First-principles data

When Y2GaAlN4 (P2/m) (on the lattice of Y2ScAlN4) is calculated with PET-OMAD-S (machine-learned potential) (remark: without LO-TO splitting), the highest zone-center phonon frequency is 581 cm-1.

When a 2D form of ScGeInTe4 is calculated with PBE+D2, the computed band gap is 0.00 eV.

When Ge3N4 (I-43d) is calculated with DFT (r2SCAN), the computed band gap is 2.34 eV.

We ran PET-OMAD-S+D3(BJ) (machine-learned potential) on InTe (R3m) and found that its formation energy is -0.21 eV/atom. Experiment gives InTe (I4/mcm) a formation enthalpy of -17.2 kcal/mol, or -0.373 eV/atom (298 K).

We ran hybrid DFT (HSE06) on ordered Si0.5Ge0.5 (P-3m1) (biaxial ε∥ = +4.5%, (0001) plane) (remark: doubtful: the step to a band edge, which was taken from another method's bands, may not hold here) and found that its computed band gap is 0.00 eV. In the lab, Si0.5Ge0.5 (alloy, amorphous) shows an optical gap of 1.43 eV (film, hydrogenated a-Si,Ge:H, about 50 at.% Ge, magnetron sputtered, Tauc plot).

When BaPbTi2O6 (Pmm2) (biaxial ε∥ = +1.6%, (010) plane) is calculated with DFT-PBE (remark: doubtful: it relaxed to a cell whose proportions differ from the given one's by over 8%), the mean electron effective mass is 0.89 m_e.

When Ge3Si2C3 (Pm) is calculated with DFT-PBEsol, the density of states within about 0.2 eV of the Fermi level is 0.073 states/eV per atom.

When AuIn2Sb2 (P-3m1) is calculated with DFT-PBEsol (remark: doubtful), the density of states within about 0.2 eV of the Fermi level is 0.489 states/eV per atom.

We ran DFT-PBE on HfWCN (R3m) and found that its volume is 11.2 Å³/atom.

We ran DFT-PBEsol on NaSbO2 (P4mm) (biaxial ε∥ = +1%, (110) plane) (remark: doubtful) and found that its mean electronic relative permittivity is 6.762 and its long-wavelength refractive index (mean over directions) is 2.600.

We ran DFT-PBE on WVO4 (Cmmm) (FM state) and found that its bulk modulus is 216 GPa.

We ran DFT (r2SCAN) on BaAl2ZrO6 (R32) and found that its hole mass (harmonic mean over directions) is 1.095 m_e.